Calculated properties

Crystal	Space group	System	Method	Remark	Result
rutile TaO2	P42/mnm	-	DFT-r2SCAN	-	DOS near E_F (about ±0.2 eV) 0.353 states/eV per atom
WNbSSe3	P3m1	-	rev-vdW-DF2	-	DOS near E_F (about ±0.2 eV) 0.464 states/eV per atom
ZrSiGe2	P3m1	-	DFT-PBE	-	DOS near E_F (about ±0.2 eV) 0.567 states/eV per atom
InAl2BSb4	R3m	-	DFT (LDA)	doubtful	DOS near E_F (about ±0.2 eV) 0.068 states/eV per atom
ordered HfSe0.5Te1.5	P3m1	in the W2SeTe3 lattice	PBE+D3(BJ)	-	DOS near E_F (about ±0.2 eV) 0.804 states/eV per atom
fluorite-type nickel disilicide	-	-	DFT-PBE	-	DOS near E_F (about ±0.2 eV) 0.305 states/eV per atom; average band velocity magnitude at E_F 6.850 10⁵ m/s
magnesium silicon arsenide	R-3m	(0001) biaxial strain, ε_∥ = +3%, ε_⊥ = 0	DFT-PBE	-	DOS near E_F (about ±0.2 eV) 0.510 states/eV per atom; average band velocity magnitude at E_F 5.643 10⁵ m/s; energy relative to the unstrained structure 18.37 meV per atom; mean in-plane normal stress in the tension-positive convention 4.584 GPa
NbHfN2	P-6m2	+0.5% (0001) biaxial strain	TPSS	-	DOS near E_F (about ±0.2 eV) 0.361 states/eV per atom; average band velocity magnitude at E_F 4.467 10⁵ m/s
TaSiC2	P63mc	-	DFT-PBEsol	-	DOS near E_F (about ±0.2 eV) 0.357 states/eV per atom
ordered Ta0.5Nb0.5C	R-3m	in the TaMoC2 lattice	DFT-PBE	-	DOS near E_F (about ±0.2 eV) 0.319 states/eV per atom; average band velocity magnitude at E_F 7.757 10⁵ m/s
NiPtMn2	Pmmm	(001) biaxial strain, ε_∥ = +1.5%, ε_⊥ = 0	DFT-r2SCAN	doubtful	DOS near E_F (about ±0.2 eV) 1.302 states/eV per atom; average band velocity magnitude at E_F 2.149 10⁵ m/s
NiCoFe	Imm2	uniaxial strain ∥ [010]: +1%, transverse dimensions constant	DFT-PBEsol	-	DOS near E_F (about ±0.2 eV) 1.119 states/eV per atom; average band velocity magnitude at E_F 2.496 10⁵ m/s; spin polarization near E_F -67.40 %; maximum atom-resolved spin moment 2.526 μB; energy relative to the unstrained structure 1.003 meV per atom; uniaxial tensile stress (negative in compression) 2.916 GPa